{"compound": "amorphous SiO2 with 4.1 OH per nm²", "system": "band of the Si-O stretch of O bonded to Hf and Si (mixed with the bend of OH bonded to Si; motion of the slab's own bonds; the lower in wavenumber of 2 such; 2 modes per cell) at the reacting site after the step O-H* + O-Hf(NEtMe)3* → (O)2Hf(NEtMe)2* + HNEtMe (earlier: Hf(NEtMe)4 binds at O-H and loses NEtMe as HNEtMe), 1.5 nm² cell", "method": "r²SCAN+rVV10", "remark": "such values missed their lab check in r2SCAN+rVV10; one small patch, and a learned potential made the glass; the product may have lower forms", "harmonic frequency ω of the band's lowest-frequency mode [cm⁻¹]": 960, "highest harmonic normal-mode frequency within the band [cm⁻¹]": 974}